[DFT-LDA] Mg8SnSiGe2 in I4/mmm: Hill shear modulus = 42.58 GPa, Hill-averaged Young's modulus = 101.2 GPa, elastic tensor component C11 = 109.1 GPa, elastic tensor component C12 = 27.08 GPa, elastic tensor component C13 = 26.62 GPa, elastic tensor component C33 = 109.2 GPa
[DFT (PBE)] Ba3O9TaTi2 in P4/mmm, shear strain of +2.25% between the [100] and [001] directions: strain energy = 2.141 meV per atom, shear stress τ = 2.277 GPa
[DFT (PBEsol)] rutile hafnium dioxide, +3.6% axial strain along [100] at fixed cross-section (remark: without LO-TO splitting): maximum zone-center phonon frequency (no LO-TO splitting) = 753 cm-1; vs lab value: unstrained HfO2 (monoclinic, P21/c): highest zone-centre phonon 774 cm⁻¹ (highest Raman-active mode, Raman spectroscopy)
[revPBE] BiFe2O6Ti in R3, at 12 GPa: DOS within ~0.2 eV of E_F = 0.708 states/eV per atom, maximum spin magnetic moment on a single atom = 3.381 μ_B
[PBE+D3] ordered Ge0.625Sn0.375 in P3m1, (11-20)-plane biaxial strain: -2%: calculated band gap = 0.00 eV
[DFT-LDA] ordered W0.5Mo0.5N in Pmma, +1% [010] uniaxial strain: DOS within ~0.2 eV of E_F = 0.430 states/eV per atom
[PBE+D3(BJ)] WMoS2Se2 in P-6m2, +3.6% biaxial strain in the (0001) plane, other dimensions held: average nearest-neighbor distance = 2.495 Å, shortest Se nearest-neighbour distance = 2.545 Å, distance from selenium to the furthest atom in its first coordination sphere = 2.545 Å
[DFT-LDA] Ag2NiSn in Fm-3m, at 3 GPa: DOS within ~0.2 eV of E_F = 0.467 states/eV per atom, mean Fermi speed = 6.964 10⁵ m/s